Calculated properties

According to r2SCAN+rVV10, BaTiO(TeO3)2 (Ama2) has a volume of 14.7 Å³/atom.